Calculated properties

When rubidium lithium molybdate (RbLiMoO4) [P3] is calculated with r2SCAN+U, the magnetization M is 0.00 Bohr magnetons per atom.
We ran r2SCAN+rVV10 on cesium telluride (Cs2Te) [Pnma] and found that its magnetization M is 0.00 Bohr magnetons per atom.
When InGaN2 [Pna21] is calculated with r²SCAN, the magnetization M is 0.00 Bohr magnetons per atom.
When Ra2CuCd [Pmmm] is calculated with r²SCAN, the magnetization M is 0.00 Bohr magnetons per atom.
We ran r2SCAN+rVV10 on RbPbIBr2 [P4/mbm] and found that its magnetization M is 0.00 Bohr magnetons per atom.
We ran r²SCAN on chalcopyrite magnesium germanium phosphide and found that its magnetization M is 0.00 Bohr magnetons per atom.
When Hf4CuP [P4/mcc] is calculated with r2SCAN+rVV10, the magnetization M is 0.00 Bohr magnetons per atom.
We ran r2SCAN+rVV10 on Rb2ZrSnTe4 [C2/c] and found that its magnetization M is 0.00 Bohr magnetons per atom.
We ran r2SCAN+rVV10 on LiFeP [P4/nmm] and found that its magnetization M is 0.00 Bohr magnetons per atom.
We ran r²SCAN on Lu2In [P63/mmc] (remark: the magnetic order is undecided) and found that its magnetization M is 0.13 Bohr magnetons per atom.
When SrAg2PbSe4 [I222] is calculated with r2SCAN+rVV10, the magnetization M is 0.00 Bohr magnetons per atom.
We ran r2SCAN+rVV10 on KAg5Se [P-3] and found that its magnetization M is 0.00 Bohr magnetons per atom.
We ran r²SCAN on CaPd2B2C [I4/mmm] and found that its magnetization M is 0.00 Bohr magnetons per atom.
We ran r²SCAN on Ti4MoC5 [R-3m] and found that its magnetization M is 0.00 Bohr magnetons per atom.
We ran r²SCAN on LiFe2Al3 [Pmmm] and found that its magnetization M is 0.00 Bohr magnetons per atom.
When TaNbS2Cl2 [P3m1] is calculated with vdW-DF-cx, the magnetization M is 0.00 Bohr magnetons per atom.
We ran r²SCAN on LiAuAs2I8 [P1] and found that its magnetization M is 0.00 Bohr magnetons per atom.
When Pt2Cu2Al [I4/mmm] is calculated with r²SCAN, the magnetization M is 0.00 Bohr magnetons per atom.
We ran r2SCAN+rVV10 on NaInTe2 [I4/mcm] and found that its magnetization M is 0.00 Bohr magnetons per atom.
We ran r²SCAN on barium fluoride (BaF2) [P-62m] and found that its magnetization M is 0.00 Bohr magnetons per atom.
We ran r²SCAN on cubic perovskite potassium magnesium hydride and found that its magnetization M is 0.00 Bohr magnetons per atom.
When pyrochlore scandium disilicate [Fd-3m] is calculated with r²SCAN, the magnetization M is 0.00 Bohr magnetons per atom.
When AuAlS2 [I-42d] is calculated with r²SCAN, the magnetization M is 0.00 Bohr magnetons per atom.
We ran r²SCAN on Mg2TiIr5B2 [P4/mbm] and found that its magnetization M is 0.00 Bohr magnetons per atom.